DFT results

Within B2GP-PLYP-D3(BJ)//ωB97X-D3(BJ), the gas-phase dissociative ionization e⁻ + Sn(NHMe)(NEtMe) → Sn(NHMe) + NEtMe⁺ (rearranged) + 2 e⁻ (remark: not checked against measurements) is found to have a thermodynamic threshold energy at 0 K of 7.86 eV.

A surface O atom (bonded to 3 Ti; accepting an H bond from N; 0.1 Å below the adsorbate-free surface's top heavy atom) beside reacted trimethyl(pyrrolidino)silane (turned into C7H18NSi (with H from the slab, with no bond to the surface)) on O-terminated TiN(111) (1 ML of O on the sites of the next N layer, with H on one third of the O atoms) (adsorption density 1.08 nm⁻²) was studied in r²SCAN ΔSCF on r²SCAN+rVV10 geometries (remark: its lab check passed, but had no case like this; an idealized termination; other products may be lower; the hole is probably overscreened in this small cell), where its O 1s core-level binding energy (CLBE, Fermi-level reference, aligned to one measured peak) equals 530.45 eV.

Within HISS, O interstitial defect in amorphous In2O3 (O_a–O_b peroxo species when q = 0, r(O_a–In) = 2.15, 2.40 Å, r(O_b–In) = 2.20, 2.23, 2.26 Å) (remark: a learned potential made the glass; not checked against measurements, and a related check on crystals missed; one site in one model) is found to have an E_CBM - E(0/2-) of 0.72 eV and an E(0/2-) - E_VBM of 2.13 eV.

The band of the symmetric N-C stretch of CH3 bonded to N (mixed with the rock of CH3 bonded to N; one mode per cell) at the reacting site after the step O-H* + O-Hf(C5H5)(NMe2)2* → (O)2Hf(C5H5)(NMe2)* + HNMe2 (earlier: HfCp(NMe2)3 binds at O-H and loses NMe2 as HNMe2) on amorphous SiO2 with a surface OH density of 4.1 nm⁻² (simulation cell of 1.5 nm²) was studied in r²SCAN+rVV10 (remark: not checked against measurements; one small patch, and a learned potential made the glass; the product may have lower forms), where its per-cell infrared absorption intensity for light polarized normal to the surface equals 23 km/mol.

Within ωB97X-D3(BJ), gaseous TaCl2(OEt)⁻ (doublet, anion of: dichloro(ethoxo)tantalum) is found to have a distance from the Ta centre to the nearest ligand Cl atom of 2.368 Å, a maximum Ta–Cl distance (central atom to ligand) of 2.386 Å, a R_Ta–O of 1.871 Å, a θ_Cl-Ta-Cl of 102 °, a min ∠Cl-Ta-O of 119 ° and a largest angle subtended at Ta by Cl and O of 139 °.

The reaction Al (adatom) + Ga (top layer) → Al (top layer) + Ga (adatom) (incorporation of an adatom) on clean GaN(10-10) (1.32 nm² cell) was studied in RPBE//r²SCAN+rVV10 (remark: not checked against measurements), where its E_inc (negative = favorable) equals -1.74 eV.

the gas-phase dissociation OMCTS → C8H23O4Si4 (SMILES [CH2][Si]1(C)O[Si](C)(C)O[Si](C)(C)O[Si](C)(C)O1) + H (parent molecule: octamethylcyclotetrasiloxane) was studied in PBE0-D3(BJ)//ωB97X-D3(BJ) (remark: not checked against measurements), where its bond dissociation energy D_0 equals 4.21 eV.

Within RPBE at r²SCAN's lattice, the gallium vacancy next to a nitrogen atom occupying an oxygen lattice site in β-Ga2O3 (charge +3, at a 4-fold site of Ga and a 3-fold site of O, C1 but nearly Cs symmetry, local vibrational mode: the 2nd highest of 3) (remark: its lab check passed, but had no case like this; the defect's name may not fit its relaxed structure) is found to have a harmonic wavenumber of 988 cm-1.

Within DFT-r2SCAN, an O atom (bonded to 1 In, 1 Ga and 1 Zn at 1.85 to 2.13 Å) in InGaZnO4 (amorphous, low density, 5.53 g/cm³) (sample 1, generated by quenching, no defect introduced) (remark: such values missed their lab check; a learned potential made the glass) is found to have a ¹⁷O quadrupolar coupling constant C_Q of 4.62 MHz and an electric field gradient asymmetry parameter of 0.34.

cubic rocksalt (B1) GaN with lithium and niobium substituting 8.33% and 8.33% of the cations, respectively (σ = 0, single SQS configuration, Ga40Li4Nb4N48) was studied in DFT (LDA) (remark: the same calculation in HSE06 missed its lab check), where its computed band-gap energy (counting any defect levels) equals 1.5 eV.

Within DFT-r2SCAN, Zr at the Cu(111)/Ta2N(0001) coincidence interface (trigonal Ta2N, Ta-terminated) (solute on the most open Cu site, one per 0.72 nm², 13:9 cell match, 13.9° rotation, Ta2N strain -1.2% and -1.2%) (remark: not checked against measurements; an idealized interface, with no sites tried inside the Ta2N) is found to have a segregation energy from substitutional solution in bulk copper (negative when the solute is bound) of -0.24 eV.

Within r²SCAN+rVV10, a single Cu adatom on W(110) with Al in a quarter of its top layer (remark: the added element's arrangement is assumed) is found to have a shortest distance to an Al atom at the transition state of the lowest-barrier hop of 2.37 Å, a perpendicular height at the transition state for the most favourable hop, referenced to the clean surface's highest atom of 1.74 Å, a QTAIM (Bader) charge at the saddle point of the lowest-barrier hop of -0.45 e and an unsigned Hirshfeld spin moment of the adatom in the transition state for the easiest hop of 0.00 μB.